First-principles data

Q: What does MACE-MPA-0+D3(BJ) (machine-learned potential) give for Li2TaPO6 (P4/m)?
A: The volume is 10 Å³/atom.

Task: estimate the PET-OMAD-S (machine-learned potential) result for Ta3Si3C4Ge2 (P3m1) (at 20 GPa).
Answer: volume 13 Å³/atom